Within HSE, Ca3FeRhO6 (space group R-3c) is found to have a calculated direct gap Eg^dir of 2.84 eV.